{"compound": "reaction Al(N(CH3)2)2(dmap)* → Al(N(CH3)2)2* + dmap* on Al/Cu-terminated η2-CuAl(001) (axes b < c < a)", "system": "dmap: 1-dimethylamino-2-propoxide", "method": "rev-vdW-DF2", "remark": "this method puts whole depositions too far uphill", "reaction energy at infinite separation of the adsorbed species [eV]": 0.06}
{"compound": "wurtzite AlN", "space_group": "P6_3mc, no. 186", "system": "tungsten replacing aluminum (WAl), charge -1, spin 2, about Cs symmetry, nucleus: Al with 4 N at 1.85 to 1.91 Å, 3.07 Å from the atom with the most spin", "method": "r2SCAN on HSE06 geometries", "remark": "sensitive to the k-mesh; the sign means little, as η is near 1", "aluminum-27 nuclear quadrupole coupling eQV_zz/h [MHz]": -2.04}
{"compound": "the aqueous cleavage of the Zr-N bond of ZrF3-NHZr(OH)3 (a cluster model of the oxidised surface of a nitride of Zr) by F⁻", "system": "3 further explicit waters, etchant at 1 mol/L, a path on which the metal first binds the new group", "method": "PBE0-D3(BJ)/SMD//B3LYP-D4", "remark": "this method missed its lab check; the metal has fewer neighbors than in many solids, so may react far more easily than its film; the metal may hold too few waters; ωB97M-V's barriers on metals are below measured ones; forms with a further bridge, which can be much lower, were left out", "log10 of the per-bond transition state theory rate in s⁻¹ at 25 °C in 1 M etchant": 0.4}
{"compound": "In-Ga-Zn oxide (amorphous, 3:2:1 metal atomic ratio)", "system": "O atom (bonded to 1 In and 2 Ga; 3.11 Å from the defect) at an O vacancy (charge 0; the missing O was bonded to 1 In and 2 Ga; nearest metals Ga at 1.5 Å, Ga at 1.7 Å, In at 2.7 Å, Ga at 3.3 Å and Zn at 3.6 Å)", "method": "HSE06 on r2SCAN geometries", "remark": "such values missed their lab check; a learned potential made the glass; the sign means little, as η is near 1", "¹⁷O quadrupolar coupling constant C_Q [MHz]": 4.74}
{"compound": "CH4/Ag(111), clean surface", "system": "adsorbed as the whole molecule, 0.87 per square nanometre", "method": "r2SCAN+rVV10", "shortest nonbonded distance from C of the adsorbed species to Ag of the substrate surface [angstrom]": 3.67, "largest C-H bond length change, adsorbed minus free molecule [angstrom]": 0.003}
{"compound": "initially bare cubic TaN(100), then modified (added O: 10.4 per nm²)", "system": "recoil ejection of O from the surface, single recoil event of 9.677 eV, outermost O knocked outward at 0° to the surface normal, 2 O-Ta bonds to the substrate, 0.77 nm² supercell at 0 K", "method": "r2SCAN molecular dynamics", "normal kinetic energy of the O atom at 5.14 fs [eV]": 7.83, "normal kinetic energy of the O atom at 11.28 fs [eV]": 4.58, "normal kinetic energy of the O atom at 19.58 fs [eV]": 2.33, "normal kinetic energy of the O atom at 30.57 fs [eV]": 1.32, "normal kinetic energy of the O atom at 44.23 fs [eV]": 0.82, "normal kinetic energy of the O atom at 60.1 fs [eV]": 0.62}
{"compound": "[Ge(H3SiO4)(H2O)3]⁺ in aqueous solution", "system": "seesaw, singlet, ligand bound by 1 O, protonated at O ×3; ligand, in any protonation state: silicate", "method": "ωB97M-V/SMD//B3LYP-D4 with no outer waters", "highest occupied MO energy [eV]": -10.119, "E_LUMO (possibly a diffuse state) [eV]": 0.572, "implicit-solvent free energy of solvation [kJ/mol]": -344.7, "molecular dipole moment referenced to the center of mass [D]": 12.03}
{"compound": "In-Ga-Zn oxide (amorphous, 2:1:3 metal atomic ratio)", "system": "O atom (bonded to 1 In and 3 Zn; 3.86 Å from the defect) at an O vacancy (charge 0; the missing O was bonded to 1 In and 2 Zn; nearest metals Zn at 1.2 Å, In at 1.8 Å, Zn at 2.5 Å, Zn at 3.3 Å and Zn at 3.3 Å)", "method": "LAK on r2SCAN geometries", "remark": "such values missed their lab check; a learned potential made the glass", "¹⁷O quadrupolar coupling constant C_Q [MHz]": -2.79}
{"compound": "elementary step RhCl2* → RhCl* + Cl* on RhAl(110) (Al/Rh termination, AlCl precoverage 5.9 nm⁻²)", "system": "cell cross-section 1.01 nm^2", "method": "optB88-vdW//rev-vdW-DF2", "remark": "this method puts whole depositions too far uphill; the layer rearranges into a higher form than its reference, and a lower one may exist; an adsorbed state may be short-lived", "reaction energy at infinite separation of the adsorbed species [eV]": -2.65}
{"compound": "amorphous Ga-Zn oxide (Ga:Zn = 5:1)", "system": "O atom (neighbours Ga at 1.82 Å (which has 4 O), Ga at 1.91 Å (5 O), Ga at 1.95 Å (5 O); 3.56 Å from the defect) at an O vacancy holding one H (charge -1; as H on metal; the missing O was bonded to 3 Ga; nearest metals Ga at 1.8 Å, Ga at 1.8 Å, Ga at 2.5 Å, Ga at 3.4 Å and Ga at 3.7 Å)", "method": "r²SCAN", "remark": "not checked against measurements; a learned potential made the glass; metals trap two of the electrons; without the cell's charged background, about 0.2 eV higher per unit of positive charge; with the core hole its sign may differ", "initial-state O 1s core-level shift (CLS) from the mean O binding energy in the defect-free film [eV]": -0.38, "O 1s binding energy shift in the initial-state approximation, relative to the same atom without the defect [eV]": 1.12}
{"compound": "bixbyite Y2O3", "system": "nitrogen–aluminum defect pair (NO–AlY), charge +2, C1 symmetry, local vibrational mode: the 3rd highest of 5, shared by the defect's Al and N", "method": "r²SCAN", "remark": "its lab check passed, but had no case like this", "harmonic vibrational wavenumber [cm^-1]": 688, "harmonic vibrational frequency with the defect's ¹⁴N replaced by ¹⁵N [cm^-1]": 680}
{"compound": "gaseous AuMe2", "system": "name: dimethylgold", "method": "binary-encounter-Bethe (BEB) theory on Hartree-Fock orbitals with an ωB97M-V threshold", "remark": "not checked against measurements", "total electron-impact ionization cross section at 10 eV [Å²]": 0.250}
{"compound": "BN", "space_group": "F-43m, no. 216", "system": "hydrogen–magnesium defect pair (H_i–Mg_B), charge -1, spin 1/2, about C3v symmetry, nucleus: N with 4 B at 1.54 to 1.57 Å, 3.17 Å from the atom with the most spin, mean of 3 alike", "method": "r2SCAN on HSE06 geometries", "remark": "this charge is never the stable one", "quadrupolar coupling constant CQ for nitrogen-14 [MHz]": -0.53, "net spin within the atom's Voronoi cell [electrons]": 0.009}
{"compound": "O3 adsorbed on germanium (100)-(2×1) with one SH and one H on every dimer, the SH groups lined up on the same side of the row", "system": "adsorbed as the whole molecule, 0.78 per square nanometre", "method": "HSE06-D3//r2SCAN+rVV10", "remark": "not checked against measurements; at best metastable, as a reacted form is lower in r2SCAN+rVV10; a bond of the surface opens", "energy of adsorption, negative when adsorption is favorable [eV]": -1.06}
{"compound": "polar Pca2₁ phase of Hf0.5Zr0.5O2 with 12.5 cat.% Y and F on 6.25% of anion sites", "system": "mechanically free, single Hf14Zr14Y4O60F4 SQS, monodomain, long axis as 1, polarization as 3, sign of P taken from the fluorite reference", "method": "r2SCAN+rVV10", "remark": "not checked against measurements", "elastic tensor component C44 [GPa]": 85, "elastic tensor component C55 [GPa]": 83, "elastic tensor component C66 [GPa]": 117}
{"compound": "F on O's site in amorphous InGaZnO4 of low density (5.24 g/cm³)", "system": "at an O site originally bonded to Ga at 1.86 Å, Ga at 1.90 Å, Zn at 2.03 Å, Zn at 2.27 Å, Fermi level at the conduction band minimum, against ½F2 and ½O2", "method": "HSE06", "remark": "a learned potential made the glass; not checked against measurements; one site in one model; includes a lasting rearrangement of the glass", "formation energy in charge state +1 [eV]": -0.27}